Computed values

isolated system of one neutral aluminum atom and one neutral silver atom, zero of energy at infinitely separated atoms, lowest electronic state obtained | scalar-relativistic r2SCAN (remark: not checked against measurements) | interaction energy at a separation of 0.2 Å 10960.7 eV | interaction energy at a separation of 0.25 Å 6727.3 eV | interaction energy at a separation of 0.3 Å 4434.9 eV | interaction energy at a separation of 0.35 Å 3093.8 eV | interaction energy at a separation of 0.4 Å 2202.4 eV | interaction energy at a separation of 0.45 Å 1580.3 eV
the aqueous equilibrium HSO4⁻ ⇌ SO4²⁻ + H⁺, ligand, in any protonation state: sulfate | ωB97M-V/SMD//B3LYP-D4 with 12 explicit outer waters (remark: the method's mean absolute error on like measurements is 1.1 log units) | pK_a at 25 °C 2.5 | standard Gibbs free energy of reaction at 25 °C 14.0 kJ/mol
gas-phase ion-pair formation e⁻ + BCl2(OSiMe3) → BCl2⁺ + OSiMe3⁻ + e⁻ | B2GP-PLYP-D3(BJ)//ωB97X-D3(BJ) (remark: not checked against measurements) | 0 K thermochemical threshold energy 10.87 eV
Si(100)-(2×1), with one F on each dimer atom, Mo atom (bonded to 2 O and 2 Cl) of intact adsorbed MoO2Cl2, coverage 0.85 per nm² | r2SCAN+rVV10 (remark: a bond of the surface opens) | length of the shortest molybdenum–oxygen bond 1.66 angstrom | maximum bond distance r_max(Mo–O) 1.96 angstrom | length of the shortest molybdenum–chlorine bond 2.25 angstrom | maximum bond distance r_max(Mo–Cl) 2.26 angstrom | vertical offset Δz from the highest non-H atom of the pre-adsorption surface 0.9 angstrom